Formula, Space group, Case, Method, Remark, Result
Ni6CuAgGa4, #139, -, PET-OMat-S (machine-learned potential), doubtful: it relaxed to a cell whose proportions differ from the given one's by over 8%, elastic constant C11 236.1 GPa; elastic constant C12 59.38 GPa; elastic constant C13 145.0 GPa; elastic constant C33 156.2 GPa; elastic constant C44 78.54 GPa
Al4Co5, #139, -, PBEsol, doubtful: the cell is unstable against strain in DFT, elastic constant C11 -32.06 GPa; elastic constant C12 373.4 GPa; elastic constant C13 143.1 GPa; elastic constant C33 233.4 GPa; elastic constant C44 142.4 GPa
Pt2ZnSi2, #164, under an applied pressure of 8 GPa, PET-MAD-S 1.6 (machine-learned potential), -, elastic constant C11 180.0 GPa; elastic constant C12 233.3 GPa; elastic constant C13 141.2 GPa; elastic constant C33 195.0 GPa; elastic constant C44 50.82 GPa
ZrMg2Ga, #139, -, PET-OMat-S (machine-learned potential), -, elastic constant C11 72.97 GPa; elastic constant C12 110.4 GPa; elastic constant C13 40.90 GPa; elastic constant C33 86.37 GPa; elastic constant C44 21.39 GPa
Cd4Bi2O, I4/mmm, -, MACE-MPA-0 (machine-learned potential), -, elastic constant C11 78.14 GPa; elastic constant C12 50.94 GPa; elastic constant C13 54.41 GPa; elastic constant C33 104.9 GPa; elastic constant C44 0.07 GPa
Na2ZnSiS4, #82, under an applied pressure of 2 GPa, PET-MAD-S 1.6 (machine-learned potential), -, elastic constant C11 94.45 GPa; elastic constant C12 37.07 GPa; elastic constant C13 39.95 GPa; elastic constant C33 37.94 GPa; elastic constant C44 23.70 GPa
Pb3ZnSe2Te2, R-3m, -, SevenNet-0 (machine-learned potential), -, elastic constant C11 26.66 GPa; elastic constant C12 69.59 GPa; elastic constant C13 37.11 GPa; elastic constant C33 71.08 GPa; elastic constant C44 20.11 GPa
Na2GaH5, #123, -, N12, doubtful: the cell is unstable against strain in DFT, elastic constant C11 43.80 GPa; elastic constant C12 -4.74 GPa; elastic constant C13 11.56 GPa; elastic constant C33 80.48 GPa; elastic constant C44 3.36 GPa
TiNi4Cu5, P4/mmm, -, PET-OMat-S (machine-learned potential), -, elastic constant C11 143.9 GPa; elastic constant C12 176.2 GPa; elastic constant C13 155.9 GPa; elastic constant C33 171.8 GPa; elastic constant C44 106.3 GPa
LuBiO4, #141, -, PET-MAD-S 1.6+D3(BJ) (machine-learned potential), doubtful: the cell is unstable against strain in DFT, elastic constant C11 206.1 GPa; elastic constant C12 53.58 GPa; elastic constant C13 87.81 GPa; elastic constant C33 305.1 GPa; elastic constant C44 47.57 GPa
YbAu2, P6/mmm, -, PET-OMat-S (machine-learned potential), -, elastic constant C11 159.4 GPa; elastic constant C12 159.5 GPa; elastic constant C13 48.10 GPa; elastic constant C33 105.9 GPa; elastic constant C44 16.11 GPa
CoCuIn, #107, -, MACE-MPA-0 (machine-learned potential), -, elastic constant C11 112.1 GPa; elastic constant C12 116.8 GPa; elastic constant C13 98.78 GPa; elastic constant C33 128.0 GPa; elastic constant C44 63.90 GPa
Ti3Co4Al, #123, -, EAM (force field), -, elastic constant C11 195.6 GPa; elastic constant C12 39.73 GPa; elastic constant C13 121.5 GPa; elastic constant C33 117.7 GPa; elastic constant C44 75.76 GPa
Zn4NiAgGa2, #123, -, PBEsol, doubtful: the cell is unstable against strain in DFT, elastic constant C11 116.5 GPa; elastic constant C12 82.57 GPa; elastic constant C13 71.72 GPa; elastic constant C33 234.7 GPa; elastic constant C44 44.39 GPa
CsKH2Cl4, #97, -, PBEsol, -, elastic constant C11 17.10 GPa; elastic constant C12 18.50 GPa; elastic constant C13 8.76 GPa; elastic constant C33 19.50 GPa; elastic constant C44 4.54 GPa
rock-salt neptunium antimonide, -, -, optB88-vdW, "doubtful: differences from other cells or methods may come from unequal k-meshes, smearings or other settings", elastic constant C11 144.1 GPa; elastic constant C12 31.39 GPa; elastic constant C44 -17.59 GPa